Computed values

At the r²SCAN level, Y6WO12 [R-3] (at 4 GPa) shows an absorption edge at α = 10 μm⁻¹ of 4.047 eV, a spectral reflectance at 589 nm of 13.57 %, a real refractive index (589 nm) of 2.167, an extinction coefficient k at 589 nm of 0.000, a real refractive index (193 nm) of 2.432 and an extinction coefficient k at 193 nm of 0.376.
At the r²SCAN level, tetragonal MoZrTi₂O₈ [#89] (at 1.5 gigapascals) shows a net spin moment of 0.17 μB per atom.
At the MS-PBEl level, rhombohedral Mg₄Au₃Sn [#166] shows a calculated electronic band gap of 0.00 eV.
At the r²SCAN level, Ba2Cd2As2O [I4/mmm] shows a DOS near E_F (about ±0.2 eV) of 0.091 states/eV per atom.
According to r²SCAN, monoclinic IrPd₃Ge₄ [#6] has a volume of 16.0 A^3/atom.
At the GGA-PBEsol level, hexagonal NbCo₃B₂ [#191] shows a calculated electronic band gap of 0.00 eV.
According to r²SCAN, tetragonal Ca₂Cu₂ZnO₂S₂ [#139] has a ΔH_f of -1.66 eV/atom.
At the r²SCAN level, orthorhombic Fe₆GaAl₅ [#65] (antiferromagnetic order between adjacent (001) planes) shows a DOS near E_F (about ±0.4 eV) of 0.907 states/eV per atom and a maximum local spin moment of 1.848 Bohr magnetons.
At the HSE level, orthorhombic MnBAsO [#26] shows a maximum local spin moment of 4.134 Bohr magnetons.
At the r²SCAN+rVV10 level, TiMoS2Te2 [P-6m2] shows a volume of 22.3 A^3/atom.
At the GGA-PBEsol level, orthorhombic ScPtNiCu [#47] shows a ΔH_f of -0.65 eV/atom.
At the GGA-PBEsol level, trigonal BeCdHgSe₃ [#156] ((0001)-plane biaxial strain: +1%) shows a volume of 24.8 A^3/atom.